TPSS gives Ti3Mo3C4Si2 (P3m1) (under biaxial strain of +1.6% in the (0001) plane, other dimensions fixed) a density of states within about 0.4 eV of the Fermi level of 0.502 states/eV per atom. PBEsol gives Ag3As (P63cm) ((0001) plane strained biaxially by +4.5%) a density of states within about 0.4 eV of the Fermi level of 0.229 states/eV per atom, an energy relative to the unstrained cell of 26.87 meV/atom and a mean in-plane stress, positive in tension of 5.210 GPa. RPBE gives ordered Hf0.5Ti1.5NbN3 (P3m1) (at a pressure of 6 GPa) a density of states within about 0.4 eV of the Fermi level of 0.413 states/eV per atom. LDA gives MoWO5 (Pmc21) a density of states within about 0.4 eV of the Fermi level of 0.354 states/eV per atom. PBE gives Li8WO6 (R-3) (under biaxial strain of +3% in the (0001) plane, other dimensions fixed) (remark: doubtful) a density of states within about 0.4 eV of the Fermi level of 0.461 states/eV per atom. PBEsol gives Au9InSn2 (P2) a density of states within about 0.4 eV of the Fermi level of 0.296 states/eV per atom. PBEsol gives AuBi (P4/mmm) a density of states within about 0.4 eV of the Fermi level of 0.398 states/eV per atom. r²SCAN predicts that MoNbTi2O8 (C2/m) has a density of states within about 0.4 eV of the Fermi level of 0.207 states/eV per atom, a spin polarisation near the Fermi level of 51.36 % and a largest spin moment on one atom of 2.146 μB. LDA predicts that Hf2Zr3VN6 (P3m1) has a density of states within about 0.4 eV of the Fermi level of 0.391 states/eV per atom. LDA predicts that Co4NiSi10 (Immm) (+0.8% biaxial strain in the (001) plane) has a density of states within about 0.4 eV of the Fermi level of 0.302 states/eV per atom. PBE predicts that Mo2CoNiSi8 (P2/m) has a density of states within about 0.4 eV of the Fermi level of 0.348 states/eV per atom. PBE gives ordered Ta0.25Nb0.75WMo (Cm) ([100] axis strained uniaxially by +1.5%) (remark: doubtful: the k-mesh, or the interpolation on it, may be too coarse) a density of states within about 0.4 eV of the Fermi level of 0.575 states/eV per atom.